Al4S3Se3 (P2/m) by r2SCAN+D3(BJ) → density 3.652 g/cm³, mean distance to the nearest neighbour 2.399 Å, lattice constant a 6.174 Å, lattice constant b 3.561 Å, lattice constant c 9.123 Å, β of the conventional cell 90.93 °